{"formula": "NbP", "sg": "I41md", "case": "NbAs-type structure, in shear on (001) along [110], other stresses relaxed", "xc": "r2SCAN", "Nb-P bond length (most elongated bond of this type) under a shear strain of 0% [Å]": 2.540, "Nb-P bond length (most elongated bond of this type) under a shear strain of 1.4% [Å]": 2.548, "Nb-P bond length (most elongated bond of this type) under a shear strain of 3.5% [Å]": 2.563, "Nb-P bond length (most elongated bond of this type) under a shear strain of 7% [Å]": 2.590, "Nb-P bond length (most elongated bond of this type) under a shear strain of 10.5% [Å]": 2.620, "Nb-P bond length (most elongated bond of this type) under a shear strain of 14% [Å]": 2.655}
{"formula": "Mo(CO)4 on a tetragonal MoSi2(110) surface terminated by both Mo and Si atoms", "xc": "rev-vdW-DF2", "remark": "this method missed its lab check; a ligand is bound by another atom than usual", "formation energy relative to Mo(s), CH4(g), H2O(g) and H2(g) [eV]": 5.02}
{"formula": "Si3H8* → SiH3SiH2SiH2* + H* on Ni/Si-terminated NiSi(111) with 0.6 iPr-dad per nm²", "case": "1.54 nm² cell, iPr-dad: 1,4-diisopropyl-1,4-diazabutadiene", "xc": "r2SCAN+rVV10//rev-vdW-DF2", "remark": "the same calculation in rev-vdW-DF2 missed its lab check on clean surfaces' barriers; getting through the layer probably has a higher barrier; no saddle, as the path falls straight to the products; the top lies below the separated reactants or products", "height of the proposed path's energy maximum above the individually adsorbed products [eV]": 1.30, "apparent barrier along the proposed path, referenced to the gas-phase reactant [eV]": -0.91}
{"formula": "reaction RuCp2* → Ru(Cp)* + (Cp)* on Ru(10-15) precovered with 1.8 (Cp) per nm²", "case": "1.69 nm² cell", "xc": "RPBE//rev-vdW-DF2", "remark": "an adsorbate's ring lies on the surface, and has nearly left its metal; the reactant is unbound in this method, so this means little", "forward activation barrier from the adsorbed reactant [eV]": 0.09}
{"formula": "pre-reaction complex of the gas-phase protolysis RhF6 + PH3 → Rh(PH2)F5 + HF", "case": "quartet", "xc": "PBE0-D3(BJ)//ωB97X-D3(BJ)", "remark": "not checked against measurements", "relative enthalpy at 298 K (vs. separated reactants) [kJ mol⁻¹]": -135.7}
{"formula": "H_i defect in amorphous In-W oxide, cation ratio In:W = 5:1", "case": "charge -1, with H bonded to In at 1.69 Å, and 2.50 Å from the nearest O", "xc": "r2SCAN", "remark": "a learned potential made the glass; this method's wavenumbers just missed their lab check", "largest harmonic wavenumber of the hydrogen vibrations [cm-1]": 1854, "q_Bader(H) [e]": -0.27}
{"formula": "diamond (Fd-3m) with 0.781% of the C atoms replaced by As (1.4×10²¹ cm⁻³)", "case": "periodic array of neutral dopants, at the undoped r2SCAN lattice, no spin-orbit coupling", "xc": "LAK on r2SCAN geometries", "remark": "the same calculation in HSE06 missed its lab check", "rigid-band electron optical effective mass of the undoped host at equal carrier density [m_0]": 0.413, "unscreened plasmon energy of the undoped host at matched electron density in the rigid-band approximation (RBA) [eV]": 2.15}
{"formula": "reaction Cu(cod)* → Cu* + cod* on Al/Cu-terminated θ-CuAl2(101)", "case": "cod: 1,5-cyclooctadiene", "xc": "RPBE//rev-vdW-DF2", "remark": "this method puts whole depositions too far uphill", "ΔE_r (each adsorbed species calculated separately) [eV]": -0.08}
{"formula": "4H-SiC", "sg": "P63mc", "case": "Ga on Si's site next to S on C's site, in its lowest form at each charge", "xc": "r2SCAN", "remark": "not checked against measurements", "relaxation volume in charge state +1 with the Fermi level at the valence band maximum [Å3]": 13.3, "relaxation volume in charge state +1 with the Fermi level at the conduction band minimum [Å3]": 13.6, "dΔE_f/dε for (001) in-plane biaxial strain (positive in tension), q = +1, ε_F = 0 at the VBM [meV/%]": -373, "rate of change of the formation energy with uniaxial-stress tensile strain along [100], q = +1, Fermi energy at the valence band edge, lowest value over orientations [meV/%]": -163, "max ∂E_form/∂ε for [100] uniaxial stress, tension positive, maximum taken over orientations, charge state q = +1, ε_F = VBM [meV/%]": -142}
{"formula": "a-Al2O3 (7.2 F/nm²)", "case": "etch step HCl(g) → Cl (on 1 Al) + H (on 1 O), with the surface's O-Al and O-Al parted (HCl splitting its H-Cl bond, starting over Al and O), 1.11 nm² cell", "xc": "HSE06-D3(BJ)//r2SCAN+rVV10", "remark": "not checked against measurements; a lower path may exist; a surface atom is also pulled from its site; one patch of a glass that a learned potential made; the surface is metastable, as it has a lower form", "barrier height ΔE‡ above the adsorbed pre-reaction complex [eV]": 0.45, "E(TS) − E(separated reactants) [eV]": -0.23, "reverse barrier height [eV]": 0.91}
{"formula": "nickel-containing Σ = 5 (001) twist boundary in face-centred cubic Rh", "case": "substituting for Rh, 2.77 solute atoms per nm²", "xc": "r2SCAN + Landauer transport", "remark": "this method missed its lab check on pure metals' clean boundaries; what a magnetic solute adds depends strongly on the functional; the functionals differ on the solute's moment; may not be converged", "change in specific resistance relative to the clean grain boundary [fΩ m²]": 0.060, "specific resistance [fΩ m²]": 0.458, "average electron reflection coefficient [%]": 52.2, "conductance per area from the Landauer formula [×10¹⁵ S/m²]": 1.138}
{"formula": "zinc-blende SiC (3C, F-43m) containing 7.6×10²⁰ Se atoms/cm³ in place of 1.56% of the C atoms", "case": "periodic array of neutral dopants, at the undoped r2SCAN lattice, no spin-orbit coupling", "xc": "LAK on r2SCAN geometries", "remark": "not checked against measurements", "dopant-induced shift of the lowest CBM sublevel [eV]": -0.505, "CB-edge spectral weight in the lowest split level [%]": 31, "doping-induced shift of the second-lowest level of the split conduction band edge [eV]": -0.006, "spectral weight carried by the second-lowest level arising from the conduction-band-edge splitting [%]": 66}
{"formula": "pristine Al(111)", "case": "surface Al atom (bonded to 9 Al, and to F of the adsorbate; 0.3 Å above the adsorbate-free surface's top heavy atom) beside reacted SF6 (split into F3S (with no bond to the surface) and 3 × F (on Al)), coverage 0.91 per nm²", "xc": "PBEsol ΔSCF on r2SCAN+rVV10 geometries", "remark": "its lab check passed, but had no case like this; other products may be lower", "Al 2p3/2 core-level binding energy relative to E_F (calibrated against one experimental peak) [eV]": 72.97, "aluminum 2p3/2 core-electron binding energy shift (ΔCEBE) from the same level in the substrate [eV]": 0.33}
{"formula": "Si3Ge (space group P-4m2) in which C replaces 1.04% of the Si atoms (3.8×10²⁰ cm⁻³)", "case": "ordered alloy, periodic array of neutral dopants, site beside 4 Si, at the undoped r2SCAN lattice, site symmetry -42m, no spin-orbit coupling", "xc": "LAK on r2SCAN geometries", "remark": "not checked against measurements; another form is close in energy, and other methods may prefer it", "free carriers per dopant in the host bands": 0.00}
{"formula": "a-InGaZnO4 model prepared by cooling at 270 K/ps", "case": "In atom (bonded to 5 O; 2.68 Å from the defect) at two interstitial H from a split H2 (charge 0; as one H on metal and a hydroxyl; the metals nearest to either H are Zn at 1.7 Å, In at 2.1 Å, Zn at 2.5 Å, Zn at 2.5 Å and In at 2.7 Å)", "xc": "r2SCAN", "remark": "not checked against measurements; a learned potential made the glass; with the core hole its sign may differ", "initial-state In 1s core-level shift (CLS) from the mean In binding energy in the defect-free film [eV]": 0.47, "In 1s binding energy shift in the initial-state approximation, relative to the same atom without the defect [eV]": 0.47}
{"formula": "C (carbon)", "sg": "Fd-3m", "case": "substitutional technetium atom (TcC), charge +1, spin 1, about Td symmetry, nucleus: Tc with 12 C at 1.84 to 2.58 Å, part of the defect and with the most spin", "xc": "DD-PBE0 on HSE06 geometries", "remark": "not checked against measurements", "C_Q(⁹⁹Tc) [MHz]": 0.00}